According to r²SCAN with HSE06 band edges, an Al-on-Sc antisite in ScAlCO in P63mc (Δμ at the growth limit of lowest defect ΔHf) has a midgap formation energy of 0.64 eV.
According to r²SCAN, Sr7GeN6(100) in Pbcn (top layer Sr, then Sr and N) has a shift of the outer Sr atoms toward the vacuum, relative to the slab midplane of -1.41 angstrom.
At the r²SCAN with HSE06 band edges level, a S self-interstitial in CaB4S7 in Pmn21 shows a full width at half maximum of the emission band at 300 K for electron capture at charge +1 of 0.45 eV.
According to r²SCAN with HSE06 band edges, O at the F position in Sr2BN2F in Pnma (remark: further charges may be stable) has an acceptor ionization energy (0/-) of 0.61 eV and a trap depth Ec − Et (0/-) of 3.13 eV.